Simulation summary

- barium chromium oxide BaCr₂O₄ (space group #59), absolute temperature 600 K: r²SCAN+U lattice thermal conductivity (k_L) 7.4 W/(m·K), κ_lat without phonon-isotope scattering 7.5 W/(m·K), polycrystalline lattice thermal conductivity (100 nm grain size) 6.3 W/(m·K), phononic thermal diffusivity 2.6 mm²/s, C_V 2.86 MJ/(m³ K), heat-capacity-weighted mean anharmonic linewidth relative to frequency (%) 1.8
- CuYSeS (space group #156), absolute temperature 300 K: r2SCAN meta-GGA lattice thermal conductivity κ_L in the a direction 3.8 W/(m·K), phonon thermal conductivity along b 3.8 W/(m·K), κ_lat (c axis) 2.8 W/(m·K)
- calcium cobalt scandium oxide Ca₃CoScO₆ (space group #167), absolute temperature 300 K: r²SCAN+U lattice thermal conductivity (k_L) 9.0 W/(m·K), κ_lat without phonon-isotope scattering 9.0 W/(m·K), polycrystalline lattice thermal conductivity (100 nm grain size) 6.9 W/(m·K), phononic thermal diffusivity 3.2 mm²/s, C_V 2.80 MJ/(m³ K), heat-capacity-weighted mean anharmonic linewidth relative to frequency (%) 1.5
- orthorhombic Nb₂Bi₂SrO₉, absolute temperature 300 K: r2SCAN meta-GGA lattice thermal conductivity (k_L) 1.4 W/(m·K), κ_lat without phonon-isotope scattering 1.4 W/(m·K), polycrystalline lattice thermal conductivity (100 nm grain size) 1.3 W/(m·K), phononic thermal diffusivity 0.57 mm²/s, C_V 2.40 MJ/(m³ K), heat-capacity-weighted mean anharmonic linewidth relative to frequency (%) 6.1
- strontium cadmium platinum oxide Sr₃CdPtO₆ (space group #167), absolute temperature 600 K: r2SCAN meta-GGA lattice thermal conductivity (k_L) 2.3 W/(m·K), κ_lat without phonon-isotope scattering 2.3 W/(m·K), polycrystalline lattice thermal conductivity (100 nm grain size) 2.0 W/(m·K), phononic thermal diffusivity 0.83 mm²/s, C_V 2.77 MJ/(m³ K), heat-capacity-weighted mean anharmonic linewidth relative to frequency (%) 5.0
- Sr3In2P4 (space group Pnnm), at 600 K: r²SCAN+rVV10 lattice thermal conductivity (k_L) 1.5 W/(m·K), κ_lat without phonon-isotope scattering 1.5 W/(m·K), polycrystalline lattice thermal conductivity (100 nm grain size) 1.1 W/(m·K), phononic thermal diffusivity 0.95 mm²/s, C_V 1.53 MJ/(m³ K), heat-capacity-weighted mean anharmonic linewidth relative to frequency (%) 3.6
- Zn2SnSiAs4 (space group I-42m), at 600 K: r2SCAN meta-GGA lattice thermal conductivity (k_L) 7.6 W/(m·K), κ_lat without phonon-isotope scattering 7.7 W/(m·K), polycrystalline lattice thermal conductivity (100 nm grain size) 3.9 W/(m·K), phononic thermal diffusivity 4.3 mm²/s, C_V 1.75 MJ/(m³ K), heat-capacity-weighted mean anharmonic linewidth relative to frequency (%) 1.5
- lanthanum molybdenum oxide La₂MoO₆ (space group #142), absolute temperature 600 K: r2SCAN meta-GGA lattice thermal conductivity κ_L in the a direction 2.1 W/(m·K), phonon thermal conductivity along b 2.1 W/(m·K), κ_lat (c axis) 1.5 W/(m·K)